Simulation summary

Au4 Ga3 in I4/mmm
functional: DFT-r2SCAN
calculated band gap including spin-orbit coupling: 0.00 eV

Br8 Fr6 Sn1 in R-3, Mössbauer signal from 119Sn nuclei
functional: r²SCAN+rVV10
Sn isomer shift relative to CaSnO3 or SnO2: 4.21 mm/s
electric quadrupole splitting at the tin nucleus: -0.08 mm/s
zz component of the Sn electric-field-gradient tensor in its principal axis system: 0.98 ×10²¹ V/m²
electric field gradient asymmetry η at the tin nucleus: 0.00

Fe2 W1 in P6_3/mmc
functional: DFT-r2SCAN
magnetic moment per atom: 1.73 μB/atom

NaLiBe2F6 in C2/c
functional: r²SCAN shifted to the HSE06 gap
direct optical absorption onset E_onset at 1 μm⁻¹: 10.06 eV
calculated absorption threshold measured from the band-gap energy: 0.08 eV
direct optical absorption onset E_onset at 10 μm⁻¹: 10.81 eV
coefficient of direct absorption for 589 nm light: 0.00 per μm
maximum theoretical PV efficiency for a 0.5-micrometer-thick absorber (direct absorption only): 0.0 %

CeCo2Ge2 in I4/mmm
functional: DFT-r2SCAN
volume-specific absorption cross-section σ_abs/V of a small sphere in H₂O (400–700 nm): 18 μm²/μm³
volume-specific absorption cross-section σ_abs/V of a small sphere in H₂O (700–1350 nm): 7.3 μm²/μm³

Ge2 Ir1 Rh1 Y2 in Pmc2_1
functional: DFT-r2SCAN
L*: 72
CIELAB a*: -3
CIE 1976 b* coordinate: 1
chroma (C*ab): 4

Pt3CuAg2 in P-3m1
functional: DFT-r2SCAN
E_f: -0.11 eV per atom

Cr1 Mn3 Sc2 in C2
functional: DFT-r2SCAN
bulk modulus B: 63 GPa